Computed values

Mg2Ni2RhO6 in C2/m by r2SCAN+U -> μ_0M_s 0.32 T, spin polarization at the Fermi level 100 %
AlGaFe3 in R-3m by r²SCAN -> μ_0M_s 1.10 T, spin polarization at the Fermi level -22 %